Relaxed structures from a DFT study of RhF6 adsorbed on Rh(111) precovered with 6.0 CH3 per nm²

They can include metastable forms and reference structures, such as a clean host or a free molecule. Learned potentials proposed many of the starting structures, and made any amorphous part.

A slab (C6F6H18Rh65, net moment 0.8 μB), relaxed in rev-vdW-DF2 with the first 32 atoms held:
95
Lattice="10.7803 0 0 -5.3901 9.336 0 0 0 25" pbc="T T F"
Rh 0 1.556 6
Rh 2.695 1.556 6
Rh 5.39 1.556 6
Rh 8.085 1.556 6
Rh -1.347 3.89 6
Rh 1.347 3.89 6
Rh 4.043 3.89 6
Rh 6.738 3.89 6
Rh -2.695 6.224 6
Rh 0 6.224 6
Rh 2.695 6.224 6
Rh 5.39 6.224 6
Rh -4.043 8.558 6
Rh -1.348 8.558 6
Rh 1.348 8.558 6
Rh 4.043 8.558 6
Rh 1.347 0.778 8.2
Rh 4.043 0.778 8.2
Rh 6.738 0.778 8.2
Rh 9.433 0.778 8.2
Rh 0 3.112 8.2
Rh 2.695 3.112 8.2
Rh 5.39 3.112 8.2
Rh 8.085 3.112 8.2
Rh -1.347 5.446 8.2
Rh 1.347 5.446 8.2
Rh 4.043 5.446 8.2
Rh 6.738 5.446 8.2
Rh -2.695 7.78 8.2
Rh 0 7.78 8.2
Rh 2.695 7.78 8.2
Rh 5.39 7.78 8.2
Rh -0.002 0.004 10.366
Rh 2.688 0.007 10.375
Rh -1.345 2.341 10.369
Rh 1.349 2.343 10.4
Rh 4.033 2.333 10.37
Rh 6.741 2.334 10.371
Rh -2.698 4.672 10.391
Rh -0.007 4.673 10.402
Rh 2.676 4.674 10.389
Rh 5.39 4.663 10.363
Rh -4.048 7.013 10.359
Rh -1.345 6.995 10.371
Rh 1.335 6.998 10.397
Rh 4.024 7.003 10.377
Rh 0.005 9.329 10.366
Rh 2.688 9.333 10.364
Rh 0.031 1.523 12.548
Rh 5.383 1.56 12.504
Rh 8.081 1.562 12.533
Rh -1.386 3.899 12.536
Rh 4.031 3.889 12.504
Rh 5.359 6.224 12.498
Rh -1.337 8.577 12.488
Rh 2.711 1.546 12.625
Rh 1.35 3.883 12.571
Rh 6.681 3.888 12.604
Rh -2.733 6.22 12.558
Rh 0.003 6.239 12.56
Rh 2.725 6.248 12.602
Rh -4.019 8.518 12.605
Rh 1.32 8.591 12.609
Rh 4.044 8.567 12.551
C 9.476 0.809 14.19
C -3.358 7.501 14.363
H -2.829 6.486 14.483
H -0.432 1.363 14.635
H 8.585 1.362 14.59
F -1.502 3.744 14.6
C 6.23 3.96 14.648
C 3.155 6.156 14.645
F -0.226 6.263 14.643
C 0.891 9.035 14.612
C 2.927 1.544 14.701
F 1.269 3.872 14.654
H 4.076 9.142 14.68
H 6.105 0.766 14.835
H 5.475 3.216 14.944
H 3.369 5.119 14.94
H 6.491 7.364 14.937
H -2.686 8.192 14.893
H 3.693 0.821 15.017
H 3.198 2.556 15.031
H 5.881 4.959 14.95
H 3.986 6.81 14.951
H 0.04 8.429 14.953
H 1.952 1.282 15.134
H 7.196 3.747 15.129
H 2.219 6.473 15.127
H 1.797 8.707 15.144
Rh -0.188 4.623 15.814
F -0.16 3.013 16.802
F -1.64 5.343 16.779
F 1.085 5.458 16.922

A slab (C6F6H18Rh65, net moment 0.8 μB), relaxed in rev-vdW-DF2 with the first 32 atoms held:
95
Lattice="10.7803 0 0 -5.3901 9.336 0 0 0 25" pbc="T T F"
Rh 0 1.556 6
Rh 2.695 1.556 6
Rh 5.39 1.556 6
Rh 8.085 1.556 6
Rh -1.347 3.89 6
Rh 1.347 3.89 6
Rh 4.043 3.89 6
Rh 6.738 3.89 6
Rh -2.695 6.224 6
Rh 0 6.224 6
Rh 2.695 6.224 6
Rh 5.39 6.224 6
Rh -4.043 8.558 6
Rh -1.348 8.558 6
Rh 1.348 8.558 6
Rh 4.043 8.558 6
Rh 1.347 0.778 8.2
Rh 4.043 0.778 8.2
Rh 6.738 0.778 8.2
Rh 9.433 0.778 8.2
Rh 0 3.112 8.2
Rh 2.695 3.112 8.2
Rh 5.39 3.112 8.2
Rh 8.085 3.112 8.2
Rh -1.347 5.446 8.2
Rh 1.347 5.446 8.2
Rh 4.043 5.446 8.2
Rh 6.738 5.446 8.2
Rh -2.695 7.78 8.2
Rh 0 7.78 8.2
Rh 2.695 7.78 8.2
Rh 5.39 7.78 8.2
Rh 0.004 0.005 10.364
Rh 2.691 0.011 10.37
Rh 8.074 -0.001 10.369
Rh -1.343 2.341 10.365
Rh 1.351 2.346 10.396
Rh 4.039 2.337 10.383
Rh 6.741 2.337 10.38
Rh -0.004 4.67 10.396
Rh 2.684 4.674 10.365
Rh 5.395 4.666 10.37
Rh 8.086 4.66 10.392
Rh -1.35 6.994 10.363
Rh 1.335 7.006 10.389
Rh 4.032 7.008 10.369
Rh 6.734 6.997 10.367
Rh -0.004 9.333 10.385
Rh 0.032 1.539 12.542
Rh 5.386 1.563 12.509
Rh 8.083 1.555 12.529
Rh -1.369 3.903 12.546
Rh 1.346 3.874 12.546
Rh 4.042 3.896 12.524
Rh -2.737 6.205 12.54
Rh 0.01 6.238 12.541
Rh 2.684 6.269 12.547
Rh -1.358 8.56 12.529
Rh 2.723 1.56 12.629
Rh 6.721 3.865 12.633
Rh 5.357 6.228 12.555
Rh -4.036 8.539 12.555
Rh 1.32 8.588 12.629
Rh 4.049 8.583 12.551
C 9.529 0.788 14.193
C 3.973 5.562 14.199
C -2.784 7.687 14.199
H -0.372 1.349 14.616
H 8.641 1.317 14.612
F -1.323 3.743 14.623
F 1.449 4.014 14.621
H 3.954 4.527 14.612
H 3.046 6.045 14.62
F -0.174 6.28 14.619
H -2.74 6.642 14.615
H -1.878 8.188 14.612
C 2.996 1.568 14.703
C 6.561 3.616 14.704
H 4.832 6.083 14.688
H -3.662 8.17 14.694
C 1.144 8.871 14.695
H 4.159 9.117 14.678
H 6.51 0.599 14.973
H 3.902 1.018 14.995
H 5.635 3.095 14.99
H 2.107 1.093 15.143
H 3.043 2.602 15.06
H 7.438 3.07 15.067
H 6.577 4.623 15.145
H 0.248 8.357 15.058
H 2.023 8.386 15.143
Rh -0.015 4.681 15.808
F 0.119 3.095 16.823
F -1.455 5.36 16.822
F 1.294 5.593 16.818

A slab (C6F6H18Rh65), relaxed in rev-vdW-DF2 with the first 32 atoms held:
95
Lattice="10.7803 0 0 -5.3901 9.336 0 0 0 25" pbc="T T F"
Rh 0 1.556 6
Rh 2.695 1.556 6
Rh 5.39 1.556 6
Rh 8.085 1.556 6
Rh -1.347 3.89 6
Rh 1.347 3.89 6
Rh 4.043 3.89 6
Rh 6.738 3.89 6
Rh -2.695 6.224 6
Rh 0 6.224 6
Rh 2.695 6.224 6
Rh 5.39 6.224 6
Rh -4.043 8.558 6
Rh -1.348 8.558 6
Rh 1.348 8.558 6
Rh 4.043 8.558 6
Rh 1.347 0.778 8.2
Rh 4.043 0.778 8.2
Rh 6.738 0.778 8.2
Rh 9.433 0.778 8.2
Rh 0 3.112 8.2
Rh 2.695 3.112 8.2
Rh 5.39 3.112 8.2
Rh 8.085 3.112 8.2
Rh -1.347 5.446 8.2
Rh 1.347 5.446 8.2
Rh 4.043 5.446 8.2
Rh 6.738 5.446 8.2
Rh -2.695 7.78 8.2
Rh 0 7.78 8.2
Rh 2.695 7.78 8.2
Rh 5.39 7.78 8.2
Rh 1.353 2.336 10.342
Rh 2.695 0.003 10.389
Rh 5.382 0.006 10.366
Rh 4.052 2.34 10.413
Rh 6.737 2.339 10.357
Rh 9.436 2.324 10.352
Rh -0.007 4.669 10.406
Rh 2.695 4.672 10.398
Rh 5.376 4.677 10.366
Rh 8.082 4.671 10.353
Rh -1.356 7.003 10.373
Rh 1.353 6.991 10.372
Rh 4.039 7.015 10.421
Rh 6.727 7.014 10.377
Rh -5.385 9.325 10.388
Rh 2.694 9.334 10.368
Rh 0.028 1.566 12.534
Rh 2.684 1.564 12.543
Rh 5.423 1.577 12.535
Rh 8.089 1.57 12.507
Rh -1.36 3.868 12.529
Rh 6.726 3.903 12.513
Rh -2.699 6.218 12.536
Rh 1.333 8.542 12.518
Rh -1.363 8.566 12.55
Rh 1.341 3.906 12.563
Rh -0.005 6.224 12.56
Rh 2.716 6.225 12.646
Rh 5.38 6.231 12.56
Rh 4.026 8.59 12.553
Rh 4.041 3.873 12.655
Rh -4.021 8.563 12.653
C 1.126 2.424 14.205
C 6.825 5.354 14.163
C -0.055 7.84 14.185
F 6.119 1.484 14.49
F -1.725 3.374 14.51
H -3.011 5.848 14.54
F 3.783 9.282 14.502
H 1.084 3.499 14.56
H 5.973 5.908 14.627
H -0.073 6.816 14.642
H -0.976 8.359 14.579
H 0.237 1.972 14.719
H 2.03 1.971 14.657
C 4.061 3.513 14.721
H 6.87 4.347 14.659
C 2.8 6.421 14.727
H 0.787 8.395 14.67
C -3.917 8.642 14.742
H 4.136 2.441 14.94
H 2.628 7.459 15.03
H 3.144 3.934 15.141
H 2.023 5.757 15.133
H 3.784 6.1 15.085
H -4.892 9.007 15.093
H -3.115 9.321 15.063
Rh 8.093 1.607 15.245
H 4.939 4 15.157
H -3.713 7.65 15.156
F 7.336 0.171 16.222
F 7.212 2.985 16.204
F 9.696 1.672 16.255

A slab (C6F6H18Rh65, net moment 0.7 μB), relaxed in rev-vdW-DF2 with the first 32 atoms held:
95
Lattice="10.7803 0 0 -5.3901 9.336 0 0 0 25" pbc="T T F"
Rh 0 1.556 6
Rh 2.695 1.556 6
Rh 5.39 1.556 6
Rh 8.085 1.556 6
Rh -1.347 3.89 6
Rh 1.347 3.89 6
Rh 4.043 3.89 6
Rh 6.738 3.89 6
Rh -2.695 6.224 6
Rh 0 6.224 6
Rh 2.695 6.224 6
Rh 5.39 6.224 6
Rh -4.043 8.558 6
Rh -1.348 8.558 6
Rh 1.348 8.558 6
Rh 4.043 8.558 6
Rh 1.347 0.778 8.2
Rh 4.043 0.778 8.2
Rh 6.738 0.778 8.2
Rh 9.433 0.778 8.2
Rh 0 3.112 8.2
Rh 2.695 3.112 8.2
Rh 5.39 3.112 8.2
Rh 8.085 3.112 8.2
Rh -1.347 5.446 8.2
Rh 1.347 5.446 8.2
Rh 4.043 5.446 8.2
Rh 6.738 5.446 8.2
Rh -2.695 7.78 8.2
Rh 0 7.78 8.2
Rh 2.695 7.78 8.2
Rh 5.39 7.78 8.2
Rh 0.001 0.015 10.369
Rh 8.092 0.008 10.372
Rh -1.349 2.341 10.37
Rh 1.336 2.336 10.367
Rh 4.038 2.334 10.353
Rh 6.725 2.331 10.386
Rh -2.697 4.682 10.38
Rh -0.011 4.676 10.39
Rh 2.69 4.676 10.358
Rh 5.397 4.669 10.386
Rh -4.029 7.006 10.37
Rh -1.34 6.992 10.399
Rh 1.35 7.004 10.389
Rh 4.048 7.009 10.355
Rh -2.691 9.333 10.388
Rh 0.002 9.317 10.385
Rh 2.651 1.572 12.516
Rh 8.087 1.563 12.542
Rh -1.348 3.895 12.544
Rh 1.343 3.893 12.539
Rh 4.06 3.89 12.542
Rh 2.717 6.227 12.523
Rh 5.41 6.213 12.532
Rh 1.388 8.565 12.538
Rh 4.056 8.583 12.526
Rh 5.379 1.525 12.565
Rh 6.719 3.897 12.558
Rh 0.006 6.229 12.557
Rh -2.683 6.254 12.648
Rh -4.053 8.572 12.555
Rh -1.362 8.594 12.58
Rh -0.006 1.575 12.675
C 7.974 3.064 14.203
C 2.68 3.3 14.194
C 5.314 7.787 14.163
C 4.39 0.254 14.399
H 5.104 1.133 14.53
H 3.626 3.808 14.549
H 5.286 6.731 14.548
H 7.943 2.037 14.65
H 7.068 3.585 14.616
F 2.99 6.136 14.599
F 0.21 6.158 14.635
H -4.584 8.269 14.646
H 4.409 8.254 14.632
F 1.717 8.646 14.614
H 2.644 2.315 14.69
H -1.927 3.582 14.651
H 1.88 3.926 14.666
C -2.682 6.298 14.739
C 0 1.601 14.762
H 3.452 0.545 14.891
H -0.514 8.785 14.972
H 0.897 1.077 15.124
H 9.889 1.086 15.145
H 0.02 2.636 15.127
H -1.808 5.74 15.09
H 7.167 5.848 15.108
H -2.598 7.333 15.093
Rh 1.639 6.997 15.785
F 1.608 5.399 16.795
F 0.299 7.83 16.821
F 3.06 7.769 16.765

A slab (C6F6H18Rh65), relaxed in rev-vdW-DF2 with the first 32 atoms held:
95
Lattice="10.7803 0 0 -5.3901 9.336 0 0 0 25" pbc="T T F"
Rh 0 1.556 6
Rh 2.695 1.556 6
Rh 5.39 1.556 6
Rh 8.085 1.556 6
Rh -1.347 3.89 6
Rh 1.347 3.89 6
Rh 4.043 3.89 6
Rh 6.738 3.89 6
Rh -2.695 6.224 6
Rh 0 6.224 6
Rh 2.695 6.224 6
Rh 5.39 6.224 6
Rh -4.043 8.558 6
Rh -1.348 8.558 6
Rh 1.348 8.558 6
Rh 4.043 8.558 6
Rh 1.347 0.778 8.2
Rh 4.043 0.778 8.2
Rh 6.738 0.778 8.2
Rh 9.433 0.778 8.2
Rh 0 3.112 8.2
Rh 2.695 3.112 8.2
Rh 5.39 3.112 8.2
Rh 8.085 3.112 8.2
Rh -1.347 5.446 8.2
Rh 1.347 5.446 8.2
Rh 4.043 5.446 8.2
Rh 6.738 5.446 8.2
Rh -2.695 7.78 8.2
Rh 0 7.78 8.2
Rh 2.695 7.78 8.2
Rh 5.39 7.78 8.2
Rh 0.001 0.002 10.401
Rh 2.68 0.006 10.403
Rh 1.343 2.332 10.361
Rh 4.047 2.337 10.352
Rh 6.742 2.339 10.361
Rh 9.426 2.33 10.385
Rh -0.012 4.677 10.367
Rh 2.691 4.666 10.363
Rh 5.389 4.682 10.355
Rh 8.071 4.673 10.413
Rh -4.037 7.012 10.383
Rh -1.351 6.998 10.378
Rh 1.355 6.989 10.414
Rh 4.045 7.018 10.386
Rh 0.002 9.323 10.356
Rh 2.705 9.328 10.38
Rh 5.388 1.533 12.524
Rh -0.016 1.553 12.545
Rh 2.738 1.58 12.525
Rh 1.323 3.899 12.529
Rh 4.037 3.884 12.506
Rh 6.702 3.907 12.54
Rh 2.706 6.197 12.535
Rh 5.401 6.257 12.505
Rh -1.368 8.544 12.515
Rh 1.345 8.556 12.539
Rh 8.072 1.551 12.559
Rh -1.356 3.901 12.559
Rh -2.699 6.207 12.624
Rh 0.005 6.259 12.636
Rh 4.063 8.546 12.644
Rh -4.018 8.589 12.636
C 6.644 0.842 14.179
C 0.034 3.129 14.185
F 3.026 2.171 14.488
F 6.016 3.753 14.498
F 3.139 5.615 14.48
H 7.554 1.372 14.585
H 0.027 2.074 14.575
H -0.865 3.614 14.642
H 1.274 9.152 14.619
H 5.788 1.376 14.678
H 0.926 3.599 14.684
C -2.959 5.896 14.678
C 0.185 6.559 14.7
C 4.029 8.389 14.725
C -3.591 8.925 14.66
H -2.509 8.891 14.87
H 1.427 0.561 15
H -2.606 4.9 14.976
H 6.763 5.973 14.961
H 1.24 6.555 15.002
H -0.315 7.488 15.013
H 4.659 7.548 15.041
H 3.004 8.184 15.055
Rh 4.043 3.86 15.242
H -0.323 5.703 15.162
H -2.359 6.678 15.151
H -4.105 8.104 15.17
H 4.39 9.335 15.152
F 4.785 2.434 16.243
F 2.4 3.923 16.19
F 4.885 5.23 16.236

A slab (C6H18Rh64), relaxed in rev-vdW-DF2 with the first 32 atoms held:
88
Lattice="10.7803 0 0 -5.3901 9.336 0 0 0 25" pbc="T T F"
Rh 0 1.556 6
Rh 2.695 1.556 6
Rh 5.39 1.556 6
Rh 8.085 1.556 6
Rh -1.347 3.89 6
Rh 1.347 3.89 6
Rh 4.043 3.89 6
Rh 6.738 3.89 6
Rh -2.695 6.224 6
Rh 0 6.224 6
Rh 2.695 6.224 6
Rh 5.39 6.224 6
Rh -4.043 8.558 6
Rh -1.348 8.558 6
Rh 1.348 8.558 6
Rh 4.043 8.558 6
Rh 1.347 0.778 8.2
Rh 4.043 0.778 8.2
Rh 6.738 0.778 8.2
Rh 9.433 0.778 8.2
Rh 0 3.112 8.2
Rh 2.695 3.112 8.2
Rh 5.39 3.112 8.2
Rh 8.085 3.112 8.2
Rh -1.347 5.446 8.2
Rh 1.347 5.446 8.2
Rh 4.043 5.446 8.2
Rh 6.738 5.446 8.2
Rh -2.695 7.78 8.2
Rh 0 7.78 8.2
Rh 2.695 7.78 8.2
Rh 5.39 7.78 8.2
Rh 0.004 0 10.371
Rh 2.695 0.014 10.376
Rh 8.071 0.001 10.377
Rh 1.349 2.328 10.385
Rh 4.04 2.334 10.386
Rh 6.738 2.336 10.383
Rh 9.428 2.332 10.357
Rh -0.005 4.67 10.359
Rh 2.696 4.668 10.357
Rh 5.394 4.662 10.377
Rh 8.072 4.672 10.383
Rh -1.352 7.007 10.355
Rh 1.351 7.012 10.38
Rh 4.036 7.009 10.376
Rh 6.729 7 10.374
Rh -0.003 9.335 10.387
Rh 5.382 1.563 12.513
Rh -1.345 3.92 12.515
Rh 1.31 3.892 12.511
Rh 4.043 3.885 12.543
Rh -2.693 6.211 12.55
Rh 0.012 6.207 12.51
Rh 4.04 8.571 12.546
Rh 0.001 1.574 12.554
Rh 2.687 1.595 12.647
Rh 8.066 1.555 12.551
Rh 6.765 3.876 12.649
Rh 2.67 6.231 12.56
Rh 5.374 6.226 12.551
Rh 1.31 8.546 12.647
Rh -4.04 8.555 12.551
Rh -1.35 8.569 12.55
C 9.45 0.822 14.206
C 3.98 5.467 14.205
C -2.712 7.746 14.207
H 8.536 1.294 14.646
H -0.456 1.382 14.631
H 4.026 4.437 14.636
H 3.059 5.945 14.635
H 4.849 6.026 14.639
H -2.667 6.707 14.628
H -3.629 8.216 14.646
H -1.844 8.299 14.642
H 4.112 9.125 14.635
C 2.652 1.809 14.725
C 6.924 3.789 14.731
C 1.13 8.453 14.727
H 2.265 2.797 15.021
H 7.968 3.624 15.038
H 0.464 7.63 15.03
H 6.117 0.073 15.098
H 3.678 1.686 15.107
H 6.294 2.966 15.105
H 2.002 1.032 15.153
H 6.578 4.743 15.155
H 2.127 8.278 15.156
